formula; system; functional; remark; result
a-InGaZnO (In:Ga:Zn = 5:1:3); O atom (bonded to 4 In at 2.14 to 2.20 Å), defect-free, quenched sample 3; HSE06 on r2SCAN geometries; "such values missed their lab check; a learned potential made the glass"; ¹⁷O quadrupole coupling constant (C_Q) 1.13 MHz
V_O + 2 H near the a-Al2O3/a-InGaZn4O7 interface; 0.4 Å into the amorphous Al2O3 from interface 2; HISS; "one site in one model; the passivant doesn't stay bonded at the defect; a nearby site is lower; a lower state of another sort isn't counted; includes a wider rearrangement of the stack; an unsure charge correction; the same calculation in HSE06 missed its lab check"; (+4/+2) charge transition level above the VBM of amorphous InGaZn4O7 3.34 eV